Computed values

The (100) surface of Sc5Sb4S (I4/mmm) (8.1 Å film) was studied in optB88-vdW, where its DOS within ~0.2 eV of EF equals 0.496 states/eV per atom.

In on the Ge site in trigonal Fe3Co4Ge2 (P-3m1, trigonal) (substituted fraction x = 1/8) was studied in DFT-r2SCAN, where its DOS within ~0.4 eV of EF equals 0.383 states/eV per atom, its spin polarization near the Fermi level equals -21.79 %, its M_tot per cell equals 58.98 μ_B and its largest local magnetic moment (spin contribution) equals 3.108 μ_B.

Within r2SCAN+D3(BJ), a sheet of La2SnI2 (P-3m1) (1 layer) is found to have an electron affinity of 4.14 eV.

Ti3AlO (Cmcm) was studied in DFT-PBEsol, where its DOS within ~0.2 eV of EF equals 0.578 states/eV per atom, its G_VRH equals 86.13 GPa, its Hill Young's modulus EH equals 217.6 GPa, its Poisson's ratio (Voigt–Reuss–Hill average) equals 0.263, its polycrystalline longitudinal sound velocity equals 7.630 km s⁻¹ and its isotropic aggregate VS equals 4.326 km s⁻¹.

Within DFT (LDA), a (11-20) slab of hexagonal Mn2Co2SiGe (P-6m2, hexagonal) (film thickness 6.0 Å) (remark: doubtful: it includes the strain energy of another functional's geometry) is found to have a specific surface energy of 2.54 J/m2.

A (001) slab of cubic PtPS (P2_13, cubic) (film thickness 5.8 Å) was studied in DFT-PBEsol, where its specific surface energy equals 0.28 J/m2.

A neutral Sc vacancy (11-fold site) in Sc6WSb2 (P31m) (27-atom cell) was studied in DFT-r2SCAN, where its avg. 1NN radial relaxation around the defect (+ outward, − inward) equals -0.022 Å and its largest displacement magnitude among host-lattice atoms equals 0.373 Å.

Within r2SCAN+rVV10, Si on the Sb site (site 3 of 3) in monoclinic BiSb3Se6 (Cm, monoclinic) (substituted fraction x = 1/9) is found to have an a-axis length of 6.993 Å, a b lattice parameter of 4.038 Å, a c-axis length of 19.56 Å, a mean dopant–neighbour distance over the 6 closest atoms of 2.778 Å and a relative change in volume per atom of -1.042 %.